DFT results

Compound & Space group & System & Method & Result \\
\hline
Zn$_{2}$Sn$_{3}$Ta$_{2}$O$_{13}$ & P-1 & - & DFT-r2SCAN & shear modulus G 79 GPa; Young's modulus E 207 GPa \\
Pd$_{2}$IrSbTe$_{2}$ & Pnma & - & DFT-r2SCAN & density 10.25 g/cc; formation energy ΔE$_{cp}$ relative to the most competing phases 125 meV/atom; cohesive energy (E$_{coh}$) 4.04 eV per atom; total DOS at the Fermi energy 0.46 per eV per atom \\
SrBeF$_{4}$ & P2$_{1}$/c & - & DFT-r2SCAN & ΔH$_{f}$ -3.93 eV per atom \\
LiTi$_{2}$Ta$_{2}$N$_{5}$ & R-3m & - & DFT-r2SCAN & ΔH$_{f}$ -1.48 eV per atom \\
Ba2HfSnO6 & Fm-3m & - & DFT-r2SCAN & density 7.74 g/cc; formation energy ΔE$_{cp}$ relative to the most competing phases -8 meV/atom; cohesive energy (E$_{coh}$) 6.14 eV per atom \\
Ac2Hf2O7 & Fd-3m & neutral O vacancy & DFT-r2SCAN & ΔM$_{tot}$ per vacancy 0.00 Bohr magnetons \\
KCa$_{3}$Ni$_{3}$Ru$_{6}$P$_{9}$ & Fmmm & - & DFT-r2SCAN & mean atomic volume 17.3 Å³ per atom \\
Co$_{4}$NiPt & C2 & (001) surface, slab: large & RPBE & adsorption energy of atomic oxygen at the GGA-RPBE level 0.98 eV \\